DFT results

With AM05, we obtain for L12 Ni3Sn (space group Pm-3m, no. 221) a density of states within about 0.2 eV of the Fermi level of 0.697 states/eV per atom and a mean Fermi velocity of 1.517 10⁵ m/s.
Calculations on C2HfNb (space group R-3m, no. 166) (under biaxial strain of +3% in the (11-20) plane) with rSCAN (remark: doubtful: the average over energy may be far from the value at the Fermi level itself, and can even change the other way) yield a density of states within about 0.2 eV of the Fermi level of 0.329 states/eV per atom.
Calculations on HfIn2N3 (space group P-3m1, no. 164) with DFT-PBEsol yield a density of states within about 0.2 eV of the Fermi level of 0.304 states/eV per atom, a shear modulus (Hill average) of 80.06 GPa, an elastic constant C44 of 54.51 GPa, a transverse speed of sound in a polycrystal of 2.836 km/s and an elastic Debye temperature of 401.8 K.
With optB88-vdW, we obtain for MgRh4Sc (space group F-43m, no. 216) a density of states within about 0.2 eV of the Fermi level of 0.767 states/eV per atom.
Calculations on AgAl2CaZn (space group Imm2, no. 44) with DFT-PBEsol yield a density of states within about 0.2 eV of the Fermi level of 0.456 states/eV per atom, a Drude plasma energy (mean over directions) of 6.436 eV and a resistivity times mean free path, ρλ (mean over directions) of 10.14 10⁻¹⁶ Ω m².
With DFT (LDA), we obtain for Sn2Te6Ti (space group C2/m, no. 12) a density of states within about 0.2 eV of the Fermi level of 0.689 states/eV per atom.
Calculations on TiTaAu (space group P4/nmm) with SCAN yield a density of states within about 0.2 eV of the Fermi level of 0.824 states/eV per atom.
Calculations on CuMg2Pt (space group P4/mmm, no. 123) with TM (remark: doubtful) yield a density of states within about 0.2 eV of the Fermi level of 0.308 states/eV per atom and a mean Fermi velocity of 8.899 10⁵ m/s.
With mBEEF, we obtain for AgCu2Ga (space group P-6m2) (on the lattice of AgCu2Al) a density of states within about 0.2 eV of the Fermi level of 0.211 states/eV per atom and a mean Fermi velocity of 10.24 10⁵ m/s.
Calculations on rutile vanadium dioxide (space group P42/mnm, no. 136) with LDA+U yield a density of states within about 0.2 eV of the Fermi level of 0.615 states/eV per atom, a spin polarisation near the Fermi level of 100 % and a largest spin moment on one atom of 1.146 μB.
With DFT-HSE06, we obtain for Ag2PdTi (space group Pmmn, no. 59) a density of states within about 0.2 eV of the Fermi level of 0.532 states/eV per atom.
With r2SCAN+SOC, we obtain for Mg2Mn2Ti (space group I4/mmm, no. 139) (remark: doubtful) a density of states within about 0.2 eV of the Fermi level of 0.587 states/eV per atom, a largest spin moment on one atom of 3.615 μB and a largest orbital moment on one atom, in size of 0.011 μB.
Calculations on Al2NiPt (space group Fm-3m, no. 225) with DFT (LDA) yield a density of states within about 0.2 eV of the Fermi level of 0.372 states/eV per atom and a mean Fermi velocity of 8.222 10⁵ m/s.
Calculations on CaPt3Sc2 (space group P4/mmm, no. 123) with HSE12s yield a density of states within about 0.2 eV of the Fermi level of 0.447 states/eV per atom.
With DFT-HSE06, we obtain for GaSn2Zr (space group I4/mmm, no. 139) a density of states within about 0.2 eV of the Fermi level of 0.533 states/eV per atom, a mean Fermi velocity of 4.948 10⁵ m/s, an elastic constant C11 of 84.20 GPa, an elastic constant C12 of 99.10 GPa, an elastic constant C13 of 68.41 GPa and an elastic constant C33 of 121.4 GPa.
Calculations on NbSi6TaV (space group P2, no. 3) with AM05 yield a density of states within about 0.2 eV of the Fermi level of 0.432 states/eV per atom.
Calculations on N2ScZr (space group P4/mmm, no. 123) (-0.5% strain applied along the [110] axis) with DFT-r2SCAN yield a density of states within about 0.2 eV of the Fermi level of 0.214 states/eV per atom, a mean Fermi velocity of 8.959 10⁵ m/s, an energy relative to the unstrained cell of 0.434 meV/atom and a uniaxial stress, positive in tension of -2.395 GPa.
Calculations on PdSr2Zn (space group R3m, no. 160) with r2SCAN+SOC yield a density of states within about 0.2 eV of the Fermi level of 0.574 states/eV per atom and a mean Fermi velocity of 5.345 10⁵ m/s.
With DFT (LDA), we obtain for anti-CdCl2-type diyttrium carbide ((0001) in-plane biaxial strain of +1.6%, no out-of-plane cell relaxation) a density of states within about 0.2 eV of the Fermi level of 0.970 states/eV per atom, a mean Fermi velocity of 2.225 10⁵ m/s, an energy relative to the unstrained cell of 7.110 meV/atom and a mean in-plane stress, positive in tension of 3.154 GPa.
With DFT-PBEsol, we obtain for C4V3W (space group P-6m2, no. 187) (using the WMo3C4 cell parameters) a density of states within about 0.2 eV of the Fermi level of 1.017 states/eV per atom.
With DFT-HSE06, we obtain for TaTiW2 (space group F-43m, no. 216) a density of states within about 0.2 eV of the Fermi level of 0.914 states/eV per atom and a mean Fermi velocity of 6.159 10⁵ m/s.
Calculations on Au3Ru (space group Cmmm, no. 65) (using the RuRh3 cell parameters) with DFT (LDA) yield a density of states within about 0.2 eV of the Fermi level of 0.810 states/eV per atom and a mean Fermi velocity of 3.858 10⁵ m/s.
With BLYP, we obtain for CoF6Na (space group R-3, no. 148) (using the NaIrF6 cell parameters) a density of states within about 0.2 eV of the Fermi level of 0.942 states/eV per atom, a spin polarisation near the Fermi level of -100 % and a largest spin moment on one atom of 1.320 μB.
With MS1, we obtain for A15 Nb3Rh (under biaxial strain of +1% in the (111) plane) a density of states within about 0.2 eV of the Fermi level of 0.679 states/eV per atom, an energy relative to the unstrained cell of 2.728 meV/atom and a mean in-plane stress, positive in tension of 2.872 GPa.